Computed values

With HSE06 at r2SCAN's lattice, we obtain for C on Si's site next to Mg on Si's site in alpha-quartz SiO2 in P3221 (charge -2, C1 symmetry, local vibrational mode: the 2nd highest of 4, mostly of atoms other than the defect's C, in a phonon gap) (remark: its lab check passed, but had no case like this) a harmonic vibrational wavenumber of 994 cm⁻¹. Calculations on a single Mo adatom on Ta-substituted Cu(111) (Ta in 1/4 of the top layer) with PBEsol (remark: not checked against measurements; the adatom is metastable, as it's lower once it enters or rearranges the surface; the adatom is partly embedded, or the surface buckles under it; functionals disagree on its spin; the added element's arrangement is assumed) yield a hopping barrier along the easiest diffusion direction of 0.394 eV and an adatom–substrate atom exchange barrier of 0.538 eV. With HSE06, we obtain for an Au interstitial defect in diamond cubic Si in Fd-3m, No. 227 (net magnetization 0 μB (q = +1), 1 μB (q = 0)) (remark: one charge is never the lowest (negative U)) a ΔQ (+1/0) of 16.43 amu^½ Å and a ΔR_max between charge states +1 and 0 of 1.14 angstrom. With r2SCAN+rVV10, we obtain for a single Cu adatom on the Cu/Mo(110) surface alloy with 25% Cu in the top layer (remark: the added element's arrangement is assumed) a shortest distance to an Mo atom at the transition state of the lowest-barrier hop of 2.46 angstrom, a hTS of the easiest hop (zero at the clean surface's outermost atom) of 2.01 angstrom, a Bader charge at the saddle point for the most favorable hop of -0.25 e and an abs(μ_spin) on the adatom (Hirshfeld, easiest-hop saddle) of 0.00 μB. Calculations on a C atom occupying an O lattice site complexed with a Lu atom occupying a Hf lattice site in m-HfO2 (charge state 0, 3-fold coordinated O site, C1 symmetry) with PBEsol at r2SCAN's lattice yield a C-O bond distance at the defect site of 1.457 angstrom. With HSE06 on r2SCAN geometries, we obtain for an In atom (bonded to 5 O; 3.93 Å from the defect) at interstitial H (charge +1; as a hydroxyl; nearest metals Ga at 2.5 Å, Zn at 2.5 Å, Zn at 2.7 Å, Ga at 2.8 Å and Ga at 3.0 Å) in amorphous InGaZnO4 (remark: such values missed their lab check, which had only other elements; a learned potential made the glass; includes a lasting rearrangement of the glass) a ¹¹⁵In quadrupolar coupling constant C_Q of -205 MHz. Calculations on polar Pca2₁ Hf0.5Zr0.5O2 with cation-site Y and anion-site F fractions of 6.25% and 3.12% respectively (relaxed lattice parameters and positions (zero stress), one Hf15Zr15Y2O62F2 SQS, no configurational averaging) with r2SCAN+rVV10 yield an average Bader charge per Y atom of 2.26 e, an average Bader charge per Hf atom of 2.73 e, an average Bader charge per Zr atom of 2.69 e, an average Bader charge per O atom of -1.36 e and an average Bader charge per F atom of -0.82 e. With PBEsol ΔSCF on r2SCAN+rVV10 geometries, we obtain for a surface Co atom (bonded to 7 Si, and to Ga of the adsorbate; 0.6 Å below the adsorbate-free surface's top heavy atom) beside reacted GaEt3 (split into C4H10Ga (on Co and Si) and C2H5 (on Si)) on clean Si-Co-Si trilayer-terminated CoSi2(111) (coverage 0.91 × 10¹⁴ cm⁻²) (remark: its lab check passed, but had no case like this; its calibration, in a metal, may not carry over; other products may be lower) a Co 2p3/2 binding energy (referenced to the Fermi level, calibrated to one measured line) of 778.38 eV. With r2SCAN+rVV10, we obtain for the reaction [C7H5O]* + Ru(EtCp)2 → EtCp* + [C7H5O]Ru(EtCp)* (Ru(EtCp)2 = bis(ethylcyclopentadienyl)ruthenium) at a full inhibitor layer of benzaldehyde (bound by benzaldehyde → C7H5O* + ½ H2; 2.5 per nm²), less one molecule per cell, on bare (0001) face of ruthenium (1.57 nm² supercell) (remark: not checked against measurements) a transition-state energy relative to the separated reactants of 1.61 eV, an activation barrier relative to the adsorbed state of 2.84 eV and a ΔE_rxn (separated reactants → adsorbed products) of 0.58 eV. Calculations on oxygen vacancy in amorphous Ga–Zn–O (Ga:Zn = 2:1) (structure 1, 168 atoms per cell, EF = EC, μ = ½E(O2)) with HSE06 (remark: a learned potential made the glass; not checked against measurements) yield an E_f + Em (lowest formation energy, long-range migration barrier), q = +2 of 5.17 eV. With transition-state theory on HSE06-D3(BJ)//r2SCAN+rVV10, we obtain for the reaction P (second layer) + Si (top layer) → P (top layer) + Si (second layer) (direct exchange between the top two layers; the two bonded atoms swap places directly, with no adatom or vacancy to help) on clean Si(001)-2×1 (2.36 nm² cell) (remark: not checked against measurements; a bare dimer is flat rather than buckled in some state; its electronic state is in doubt) a log10 k (k in s⁻¹) at 400 °C of 1.7, a log10 k (k in s⁻¹) at 600 °C of 4.3, a log10 k (k in s⁻¹) at 800 °C of 6.0 and a log10 k (k in s⁻¹) at 1000 °C of 7.2. Calculations on an Al atom occupying a Ga lattice site complexed with the Ga vacancy in cubic GaP (in the lowest-energy configuration along its migration path) with PBEsol (remark: a rival form or path lies close; not checked against measurements) yield a ΔV_rel (q = -3, EF = EV) of -15.8 Å³ and a V_rel (q = -3, EF = CBM) of -5.6 Å³. With r2SCAN, we obtain for GaN (space group P63mc) doped with 1.2×10²¹ cm⁻³ Si (2.78% of the Ga sublattice) (regularly spaced neutral dopants, constrained to the pristine r2SCAN cell, no SO coupling) (remark: not checked against measurements) a VBM energy of the doped crystal relative to the pristine VBM, after alignment at the host cores of -0.049 eV, a VBM spectral weight of 93 %, a percentage contribution of silicon to the valence band maximum (VBM) of 0.2 %, a ΔEC on doping (host-core aligned) of -0.066 eV, an unfolded weight at the conduction band edge Ec of 99 % and a Si character of the CBM of 0.9 %. With r2SCAN+rVV10, we obtain for a free-standing (110) film of 7 cation layers cut from zinc blende (F-43m) ZnO (4.5 x 4.5 x 4.5 Å reference cell for hkl, uncovered surfaces) (remark: the same calculation in HSE06 missed its lab check; the k-mesh can miss a band edge) an ionisation energy from the bulk band edge (mean of both faces) of 6.23 eV. With rev-vdW-DF2//r2SCAN+rVV10, we obtain for the reaction N (adatom) + Si (top layer) → N (top layer) + Si (adatom) (incorporation of an adatom) on clean silicon (001) 2×1 surface under an equibiaxial in-plane strain of +1.5% (2.44 nm² surface cell) (remark: not checked against measurements; a bare dimer is flat rather than buckled in some state; on this stretched face a flat dimer may be lower) an E_incorp (negative if energetically favourable) of 0.12 eV. Calculations on the (33-64) TB in WC-type TaN with PBEsol (remark: not checked against measurements; a lower structure may exist; the cut leaves faces that lie above the crystal's plain ones) yield a W_sep of 4.43 J m⁻². With optB88-vdW//rev-vdW-DF2, we obtain for MoO(HCl)(NH)Cl3* → MoO(NH)Cl3* + HCl* on the Mo/N-terminated β-Mo2N(001) surface (remark: this method puts whole depositions too far uphill) a reaction energy at infinite separation of the adsorbed species of -1.31 eV. With CCSD(T)//ωB97X-D3(BJ), we obtain for the gas-phase dissociative ionization e⁻ + Ru(OH)4 → Ru(OH)3 + OH⁺ + 2 e⁻ (remark: not checked against measurements) a thermochemical threshold Eth(0 K) of 15.85 eV. Calculations on the gas-phase reaction Se(OEt)2 + H2O → Se(OH)(OEt) + EtOH with PBE0-D3(BJ) (remark: not checked against measurements) yield an enthalpy change of the reaction at 298 K of 14.1 kJ mol⁻¹ and an entropy of reaction, ΔS_rxn (T = 298 K, P = 1 bar) of 27 J/(mol K). Calculations on the reaction W(CH3)6* → W(CH3)5* + CH3* on W(110) with optB88-vdW//rev-vdW-DF2 (remark: this method puts whole depositions too far uphill) yield a reaction energy at infinite separation of the adsorbed species of -3.77 eV. With transition-state theory on HSE06-D3(BJ)//r2SCAN+rVV10, we obtain for the reaction [C2H5O]* + MoCl5 → Cl* + [C2H5O]MoCl4 at a full inhibitor layer of ethanol (bound by EtOH + OH* → C2H5O* + H2O; 5.4 per nm²) on amorphous Al2O3 with 7.2 OH per nm² (1.11 nm² cell, gas at 10 Pa) (remark: not checked against measurements; in the adsorbed product the ligand only bridges to the surface; one patch of a glass that a learned potential made; the slab has a lower form; with estimated vibrations) an Arrhenius activation energy for product desorption into the gas phase at 400 °C of 1.30 eV and a log10 of the desorption rate constant of the gaseous product in s⁻¹ at 400 °C of 11.2. Calculations on the gas-phase reaction HfCp2Cl2 + HOSiH2OSiH2OH → Hf(OSiH2OSiH2OH)CpCl2 + CpH (second reactant: a molecular model of a pair of neighbouring silanols; surface modeled: silica) with ωB97X-D3(BJ) yield a 298 K reaction entropy at 1 bar of -3.4 J/(mol K) and a zero-point energy correction to the reaction enthalpy of -4.2 kJ mol⁻¹. Calculations on a Co interstitial defect in monoclinic ZrO2 with r2SCAN with HSE06 band edges (remark: a lower state may be missing; such peaks were too low in GaN) yield a peak photon energy emitted if hole capture by the +1 charge state is radiative of 1.97 eV. With r2SCAN+rVV10, we obtain for tin-doped HfO2 in the polar Pca2_1 phase, Sn on 6.25% of cation sites ((111) film, biaxial strain ε = -2%, one quasi-random cation arrangement in a Hf30Sn2O64 cell) a volume per cation of 32.31 Å³, a mean anion polar displacement (fluorite reference) of 0.298 angstrom and an in-plane film stress, averaged over the two in-plane directions (tensile > 0) of -9.1 GPa.